Formula & Space group & Functional & Energy of formation [eV/atom] \\
\hline
monoclinic Ga5N2Sb3 & C2 & MACE-MPA-0 (machine-learned potential) & -0.05 \\
tetragonal BeCdSn2P4 & I-4 & r2SCAN+rVV10 & -0.21 \\